First-principles data

At the r2SCAN meta-GGA level, WBiSbO6 (C2) shows a BTE-calculated LTC along the a axis at 300 K using r2SCAN of 1.59 W/mK, a component of the lattice thermal conductivity tensor along b at 300 K (DFT-r2SCAN, BTE) of 3.02 W/mK, a r2SCAN BTE lattice thermal conductivity along c at 300 K of 3.70 W/mK, a phonon mean-free-path at a normalised accumulated thermal conductivity of 0.5 at 300 K (Peierls–Boltzmann equation, r²SCAN) of 5.4 nm, a lattice contribution to the thermal conductivity at 300 K (directional average, single isotope per element, r2SCAN + BTE) of 2.77 W/mK and a 4ph scattering rate Γ_4ph normalised by the total rate for heat-carrying modes at 300 K (BTE with r2SCAN force constants) of 11.4 %.

At the r2SCAN, from the Fermi surface level, ZnSc2N (Cmcm) shows a ⟨ω_p⟩ of 2.88 eV.

At the r2SCAN meta-GGA level, the CoFeSi(010) surface (C2/m) shows a work function Φ of 4.76 eV.

At the r2SCAN meta-GGA level, Cd3Ti4 (I4/mmm) shows a bulk modulus B_0 of 97 GPa.

At the HSE06 hybrid DFT level, In3Ru (P42/mnm) shows a calculated band gap of 0.54 eV.

According to r2SCAN meta-GGA, CrTi3Te6 (C2/m) (wavelength: 633, thickness: 10) has a b* color value (+ yellow, − blue) of 1, a chroma C* of 1, a solar absorption efficiency of a flat surface of 59 %, a visible light transmission (VLT) at 10 nm film thickness of 39 %, a hyperbolic window width ΔE of 0.00 eV and a polarization-dependent reflectance difference (633 nm) of 8 points.

According to AMSET without the carriers' screening of phonons (r2SCAN's bands fitted to HSE06's, with spin-orbit coupling), Na2AuP (Cmcm) has a POP share of the total electron scattering rate at 600 K (pure crystal) of 97 %, an AMSET peak σS² along the most favourable axis divided by σS² along the least favourable axis at equal n-type doping and 600 K of 10.1, an AMSET power factor at 600 K and optimal electron doping along the most favourable axis of 35.2 μW/(cm K²), an electrical conductivity σ calculated with AMSET for 10¹⁹ cm⁻³ electron doping at 600 K of 120 S/cm and an AMSET carrier mobility at an n-type doping level of 10¹⁹ cm⁻³ and T = 600 K of 75 cm²/Vs.

At the r2SCAN meta-GGA level, the Cd2Ag3(111) surface (Fdd2) shows a surface energy γ of 0.92 J/m^2.

According to r2SCAN meta-GGA, Ti2ON2 (P1) has a magnetic moment of 0.00 μB/atom.

At the Boltzmann equation in r2SCAN level, Al2Fe3Si3 (P-1) shows a proportion of κ_L due to wave-like phonon tunnelling at 300 K (Boltzmann equation, r2SCAN) of 3.53 %, a highest-to-lowest directional ratio of lattice thermal conductivity κ_l at 300 K obtained by solving the BTE with r2SCAN force constants of 1.25, a lattice thermal conductivity along the least conductive direction at 300 K (BTE, r2SCAN) of 9.96 W/mK, a mean relative phonon linewidth at 300 K (BTE, r2SCAN) of 0.76 % and a BTE-calculated mean phonon thermal conductivity κ_ph at 300 K using the r²SCAN functional of 11.36 W/mK.

According to r2SCAN meta-GGA, the Sn2Al2SrLi2(10-14) surface (R-3m) has a surface energy γ of 0.61 J/m^2.

At the Meep, on r2SCAN level, Al4Co3 (R-3m) shows a 365 nm extinction ratio as a wire-grid polarizer of 18.5 dB and a transmittance of the wire-grid polariser at a wavelength of 365 nm of 67 %.

According to r2SCAN+rVV10 with the gap of HSE06, with independent particles, Li2B2S5 (Cmcm) has a film extinction coefficient at 193 nm of 0.55 and a real part of the film's complex refractive index at 193 nm of 2.27.

According to r2SCAN meta-GGA, CaTh4Bi5 (Immm) has a shear modulus of elasticity of 31 GPa and a Young's modulus (Y) of 81 GPa.

According to HSEsol, BeCd3Te4 (P-43m) has a total (electronic + ionic) dielectric constant of 9.7.

At the r2SCAN meta-GGA level, Cu2HgSnSe2S2 (C2) shows a shear modulus of elasticity of 23 GPa and a Young's modulus (Y) of 62 GPa.

At the HSE06, of the electrons alone, at long wavelengths level, In2CaP2 (P63/mmc) shows an optical anisotropy Δn of 0.108 and a refraction index of 3.117.

At the r2SCAN, harmonic level, InAlSb2 (P-4m2) shows a r2SCAN frequency of the lowest optical mode at Γ (negative values denote imaginary frequencies) of 55 cm-1, a highest q = 0 phonon frequency from the analytic part of the r2SCAN dynamical matrix of 311 cm-1, a min. cell-doubling phonon freq. (r2SCAN, imaginary as negative) of 37 cm-1, a r2SCAN most negative phonon frequency (0 if no imaginary modes) of 0 cm-1, a highest phonon frequency calculated with r2SCAN of 319 cm-1 and a mean vibrational frequency from the r²SCAN functional of 156 cm-1.

At the DFT (PBEsol) level, cubic antiperovskite TlTi3N shows a magnetic moment of 0.00 μB/atom.

At the Kwant, on bands from HSE06 with spin-orbit coupling level, SnSrTeO6 (P312) (remark: or more, for an indirect gap, without phonons) shows a tunnelling resistance at zero bias of 5 log₁₀ of Ω cm².

According to r2SCAN meta-GGA, Rh2SrB2 (I4/mmm) has a ρ of 6.53 g/cm³, an E_compound − E_competing phases of 32 meV/atom, a cohesive energy E_c of 5.63 eV/atom and an electronic DOS g(E_F) of 0.13 per eV per atom.

At the r2SCAN meta-GGA level, BiYO3 (R3c) shows a lattice contribution to the thermal conductivity at 300 K, maximized over direction (Boltzmann equation, r2SCAN functional) of 3.42 W/mK.

At the r2SCANh, of the electrons alone, at long wavelengths level, Tb2HgO4 (C2/m) shows an optical anisotropy Δn of 0.135 and a refraction index of 2.052.

At the an independent-particle absorption spectrum (r2SCAN, shifted to HSE06's gap) level, Sc3YO6 (P21/m) (remark: 0.76 eV above the gap) shows an optical absorption edge taken at α = 1 μm⁻¹ of 5.03 eV.

At the rev-vdW-DF2 level, Th2Se2S (R-3m) shows a cell volume per atom of 28.5 Å3/atom.

According to r2SCAN+rVV10, the PtZr(111) surface (Cmcm) has a surface energy γ of 1.91 J/m^2.

According to r2SCAN meta-GGA, Heusler SnHfCo2 has a hyperbolic window width ΔE of 0.00 eV, a chroma C* of 4, a CIELAB lightness of 76.2, a CIE a* of 2, a b* color value (+ yellow, − blue) of 4 and a minimum plasma frequency over polarization directions of 3.26 eV.

According to r2SCAN+rVV10, Cu2BaGeS4 (P3121) has a lattice contribution to the thermal conductivity at 300 K, maximized over direction (Boltzmann equation, r2SCAN functional) of 2.18 W/mK.

At the Ziman's formula (on r2SCAN's electron-phonon coupling, with PBEsol's spin-orbit correction) level, Ru7W (P-6m2) shows a temperature coefficient of the phonon-limited resistivity at 300 K (r2SCAN, with any spin-orbit correction) of 0.380 % per K.

At the r2SCAN meta-GGA level, CuHg2Se3 (Imm2) shows a bulk modulus B_0 of 57 GPa.

According to r2SCAN meta-GGA, Sc3Mg2Tc (Cmmm) has an E_form of -0.16 eV/atom.

At the HSE06 hybrid DFT level, In2Te2S (Cc) (temperature: 300) shows a κ_L along c at 300 K (HSE06, phonon BTE) of 3.02 W/mK.